Computed values

Within r2SCAN+rVV10//rev-vdW-DF2, the reaction Al(acac)Cl2* → Al(acac)Cl* + Cl* on Al/Cu-terminated η2-CuAl(001) (axes b < c < a) (acac: acetylacetonate) (remark: this method puts whole depositions too far uphill) is found to have a reaction energy for separately adsorbed reactants and products of -0.25 eV.

One N2 molecule in amorphous MgSiO3 (at one cell's bottleneck, in a ring of 2 Mg, 4 Si and 6 O atoms, centred 1.88 Å from the nearest atom of the undisturbed glass, closest contact N to O 2.25 Å) was studied in transition-state theory on r2SCAN+rVV10 (remark: not checked against measurements; a learned potential made the glass; a lower path may be missing; uncertain by an order of magnitude or more; a real film may be far more permeable), where its log10(P in mol/m/s/Pa) for the given cell, dilute-gas regime, 25 °C equals -67.4, its log10(P in mol/m/s/Pa) for the given cell, dilute-gas regime, 200 °C equals -48.3, its log10(P in mol/m/s/Pa) for the given cell, dilute-gas regime, 400 °C equals -38.6 and its log10(P in mol/m/s/Pa) for the given cell, dilute-gas regime, 900 °C equals -28.7.

HfO2 in the orthorhombic Pbcn structure with 6.25% Ba and 12.5% Ta substitution on the cation sublattice (stress-free, one quasi-random Hf26Ta4Ba2O64 cell) was studied in r2SCAN+rVV10, where its volume per cation site equals 36.56 Å³.

SiH2(NHtBu)2 adsorbed on fluorinated bixbyite Y2O3(111), with 3.1 bridging F per nm² (coverage 0.52 per nm², intact) was studied in r2SCAN+rVV10 (remark: not checked against measurements), where its binding energy to the surface (negative if bound) equals -2.13 eV.